DFT results

DFT (PBEsol) gives an atomically thin sheet of Sb<sub>2</sub>SeS<sub>2</sub> (-1.5% biaxial strain in its plane) a valence band maximum below the vacuum level of 5.15 eV.